Simulation summary

According to LAK on r2SCAN geometries, an O atom (bonded to 2 In and 1 Ga; 3.14 Å from the defect) at interstitial H (charge -1; as H on metal; nearest metals In at 1.9 Å, In at 2.2 Å, Ga at 2.6 Å, Ga at 2.6 Å and Zn at 2.8 Å) in amorphous InGaZnO4 (remark: such values missed their lab check; a learned potential made the glass; usually not the lowest form at this charge) has a quadrupole coupling C_Q of ¹⁷O of 5.02 MHz.

According to HSE06 on r2SCAN geometries, an O atom (bonded to 2 In and 1 Zn; 3.86 Å from the defect) at interstitial H (charge -1; as H on metal; nearest metals In at 1.8 Å, Zn at 1.9 Å, In at 2.5 Å, In at 2.8 Å and Zn at 2.8 Å) in amorphous oxide of In and Zn in the atomic ratio 1:1 (remark: such values missed their lab check; a learned potential made the glass; usually not the lowest form at this charge) has a quadrupole coupling C_Q of ¹⁷O of 3.93 MHz.

According to HSE06 on r2SCAN geometries, an O atom (bonded to 3 Ga; 3.47 Å from the defect) at interstitial H (charge -1; as a hydroxyl; nearest metals Ga at 2.7 Å, In at 2.7 Å, In at 2.8 Å, In at 2.9 Å and In at 3.1 Å) in amorphous In-Ga-Zn-O (In:Ga:Zn = 2:2:1) (remark: such values missed their lab check; a learned potential made the glass; metals trap two of the electrons, and in HSE06 such forms are almost never as stable as charge +1) has a quadrupole coupling C_Q of ¹⁷O of 3.78 MHz.

At the LAK on r2SCAN geometries level, an O atom (bonded to 3 Ga at 1.82 to 1.98 Å) (the lower in coupling of 2 such) in Ga2O3 in the amorphous state (defect-free, quenched sample 4) (remark: such values missed their lab check; a learned potential made the glass) shows a quadrupole coupling C_Q of ¹⁷O of -5.46 MHz.